{"formula": "CaAuAg3", "sg": "I4mm", "case": "on the lattice of CaAuCd3", "xc": "r2SCAN", "mean nearest-neighbor separation [Å]": 2.892, "average Ag-site bond length (first coordination sphere) [Å]": 2.919}
{"formula": "monoclinic SrMnNiSi2", "sg": "C2", "xc": "r2SCAN", "remark": "doubtful: it includes the strain energy of another functional's geometry", "heat of formation [eV per atom]": -0.40}
{"formula": "monoclinic MoPt2Se5Te", "sg": "Cm", "case": "[010] axis strained uniaxially by -0.75%", "xc": "PBEsol+DMFT", "largest persistent d-electron local moment in the paramagnet [μ_B]": 0.097, "largest instantaneous d-shell moment m_inst [μ_B]": 1.773}
{"formula": "trigonal ordered Cd0.5Zn0.5S", "sg": "P3m1", "xc": "r2SCAN", "calculated smallest direct gap [eV]": 1.834}
{"formula": "NdOI", "sg": "P4/nmm", "xc": "r²SCAN+D3(BJ)", "remark": "doubtful: the cell isn't fully relaxed", "atomic volume [Å^3/atom]": 25.1}
{"formula": "K2NiPbO4", "sg": "P2/m", "case": "spins ferromagnetic", "xc": "PBEsol+U", "highest spin moment of any atom [μ_B]": 1.695}
{"formula": "orthorhombic TaPt", "sg": "Pmma", "xc": "r2SCAN", "polycrystalline shear wave velocity [km/s]": 2.347, "Θ_D (elastic) [K]": 309.5}
{"formula": "triclinic CH3N3O2Se", "sg": "P-1", "xc": "r²SCAN+D3(BJ)-ATM", "remark": "without LO-TO splitting", "maximum zone-center phonon frequency (no LO-TO splitting) [1/cm]": 3183}
{"formula": "V2MoO8", "sg": "Cmm2", "xc": "r2SCAN", "heat of formation [eV per atom]": -2.32}
{"formula": "orthorhombic TaPt6Pb", "sg": "Cmmm", "case": "Cmmm-ordered", "xc": "EAM (force field)", "remark": "doubtful: it relaxed to a cell whose proportions differ from the given one's by over 8%", "highest phonon frequency at q = 0 for the cell used in the calculation [1/cm]": 173.8, "ΔE vs. P4/mmm order [meV atom⁻¹]": -19.33}
{"formula": "rhombohedral Fe3C", "sg": "R-3c", "case": "magnetic configuration: parallel", "xc": "AM05", "net spin moment [μB/atom]": 1.27, "experiment": "Fe3C (cementite, Pnma): saturation moment per atom 1.2 μB (291 K, average per Fe atom at 18 C)"}
{"formula": "hexagonal WMo2Se6", "sg": "P-6m2", "case": "biaxially strained by +3% in the (0001) plane, cell otherwise fixed", "xc": "HSE06+D3", "calculated smallest direct gap [eV]": 1.450, "m_h* (harmonic average over directions) [m_e]": 0.884, "energy relative to the unstrained structure [meV atom⁻¹]": 25.65, "mean in-plane stress σ_∥ (positive = tensile) [GPa]": 6.353}
{"formula": "monoclinic AsNO", "sg": "Cc", "xc": "mTASK", "m_e* [m_e]": 0.76}
{"formula": "tetragonal CaCoSn", "sg": "P4/nmm", "xc": "PBEsol+DMFT", "largest persistent d-electron local moment in the paramagnet [μ_B]": 0.468, "largest instantaneous d-shell moment m_inst [μ_B]": 1.439, "QP mass enhancement": 1.747}
{"formula": "trigonal Au3Ag4Co2In3", "sg": "P3m1", "xc": "SevenNet-l3i5 (machine-learned potential)", "atomic volume [Å^3/atom]": 18.3}
{"formula": "Pt7Ni2", "sg": "P-31m", "case": "no spin", "xc": "r2SCAN", "DOS within ~0.4 eV of E_F [states/eV per atom]": 1.655}